DFT results

Within SevenNet-0 (machine-learned potential), LaPtAs [P63/mmc] (remark: without LO-TO splitting) is found to have a highest-frequency Γ mode without LO–TO splitting of 170 cm-1.